Simulation summary

Sr₃Sb₂O₈ in R3̄m by PBEsol -> lowest optical-branch frequency at the BZ center (negative for an imaginary mode) -110.8 1/cm, average ε_∞ 3.719, orientationally averaged refractive index in the long-wavelength limit 1.929, Δn (n_e − n_o) 0.017
SrCuF₄ in I4/mcm by r2SCAN -> unit-cell edge length a 5.659 Å, lattice parameter c 10.59 Å, crystallographic density D_x 4.447 g cm⁻³, nearest-neighbor distance averaged over all atoms 1.990 Å; vs experiment: a = 5.643, c = 10.672 Å (KBrF4 type)
TeOF₂ in Pca2₁ by r²SCAN+D3(BJ) -> lowest optical-branch frequency at the BZ center (negative for an imaginary mode) 28.21 1/cm
Cs2SnHgBr6 in R-3, +3.6% biaxial strain in the (0001) plane, other dimensions held by r2SCAN -> E_strain 15.06 meV/atom, average in-plane stress (σ_xx + σ_yy)/2 (tensile > 0) 1.673 GPa
Ta2Ru3C2N3 in P3m1 by AM05 -> D(E) averaged from about 0.2 eV below to about 0.2 eV above E_F 0.531 states/eV per atom
CdAl₄P₄Te in R3m by LAK (remark: doubtful: it includes the strain energy of another functional's geometry) -> enthalpy of formation -0.60 eV/atom
Ga₅P₃Sb₂ in R3m by HSE06 (remark: doubtful: the gap is so narrow that the bands may be inverted) -> directionally averaged hole effective mass (harmonic mean) 0.172 m_0
SiS₂ (silicon(IV) sulfide) in Pna2₁ by r2SCAN -> lowest optical-branch frequency at the BZ center (negative for an imaginary mode) 95.18 1/cm, κ_l,avg (300 K) 7.256 W/(m K), Tr(κ_L)/3 at room temperature with zero isotopic mass variance 7.335 W/(m K)
CsZnInCl₆ in P312 by PBEsol -> G_H 7.35 GPa, Hill-averaged Young's modulus 19.47 GPa, elastic stiffness constant C11 35.93 GPa, elastic stiffness constant C12 16.51 GPa, elastic stiffness constant C13 11.81 GPa, elastic stiffness constant C33 21.98 GPa
Ba₂PdPtTe₂ in Pc by mBEEF (remark: doubtful: it includes the strain energy of another functional's geometry) -> enthalpy of formation -1.32 eV/atom
LuZrZnCd in I4/mmm by PBEsol -> bulk modulus K 89 GPa
CaCdBr₂ in R3̄m by r2SCAN -> crystallographic density D_x 3.428 g cm⁻³, nearest-neighbor distance averaged over all atoms 3.211 Å, unit-cell edge length a 4.187 Å, lattice parameter c 29.90 Å, Cd-site bond length averaged over the 12 nearest neighbours 4.176 Å